| Formula | System | Functional | Remark | XPS chemical shift ΔE_b of the Ga 2p level relative to its mean in the defect-free film [eV] |
|---|---|---|---|---|
| indium gallium oxide (amorphous, 1 In per 5 Ga) | Ga atom (neighbours O at 1.83, 1.83, 1.86 and 1.95 Å; nearest metal Ga at 2.75 Å; 3.12 Å from the defect) at an O vacancy (charge +2; the missing O was bonded to 3 Ga; nearest metals Ga at 2.2 Å, Ga at 2.6 Å, Ga at 2.9 Å, Ga at 3.1 Å and Ga at 3.1 Å) | HSE06 ΔSCF on r2SCAN geometries | not checked against measurements; a learned potential made the glass; without the cell's charged background, about 0.2 eV higher per unit of positive charge | 1.15 |